- FeGaRu₂ (No. 123): r²SCAN mean net atomic charge of Ru from Bader analysis -0.53 e, mean net atomic charge of Fe from Bader analysis 0.55 e, mean net atomic charge of Ga from Bader analysis 0.50 e
- I₅MgRbSr (No. 15): r2SCAN+rVV10 mean net atomic charge of Rb from Bader analysis 0.85 e, mean net atomic charge of Sr from Bader analysis 1.55 e, mean net atomic charge of Mg from Bader analysis 1.65 e, mean net atomic charge of I from Bader analysis -0.81 e